Simulation summary

When chalcopyrite beryllium silicon nitride in #122 is calculated with PET-OMat-S (machine-learned potential), the ΔEf is -1.29 eV per atom.